When a Zn atom (bonded to 4 O; 3.67 Å from the defect) (the lower in shift of 2 such) at an O vacancy (charge +2; the missing O was bonded to 2 Ga and 1 Zn; nearest metals Ga at 1.9 Å, Zn at 2.2 Å, Zn at 3.3 Å, Zn at 3.5 Å and Zn at 3.5 Å) in amorphous ternary oxide containing gallium and zinc in a mole ratio of 1 to 5 is calculated with r2SCAN meta-GGA (remark: not checked against measurements; a learned potential made the glass; includes a lasting rearrangement of the glass; without the cell's charged background, about 0.2 eV higher per unit of positive charge; with the core hole its sign may differ), the Zn 1s BE shift (initial state only) vs. mean Zn BE of the defect-free film is -0.16 eV and the Zn 1s BE shift (initial state only, same atom, defective minus pristine) is -0.04 eV.
When a Zn atom (bonded to 4 O; 3.33 Å from the defect) at interstitial H (charge +1; as a hydroxyl; nearest metals Ga at 2.4 Å, Zn at 2.6 Å, In at 2.7 Å, Ga at 3.2 Å and Zn at 3.3 Å) in amorphous InGaZnO4 of low density (4.75 g/cm³) is calculated with r2SCAN meta-GGA (remark: not checked against measurements; a learned potential made the glass; includes a lasting rearrangement of the glass; without the cell's charged background, about 0.2 eV higher per unit of positive charge; with the core hole its sign may differ), the Zn 1s BE shift (initial state only) vs. mean Zn BE of the defect-free film is -0.24 eV and the Zn 1s BE shift (initial state only, same atom, defective minus pristine) is -0.08 eV.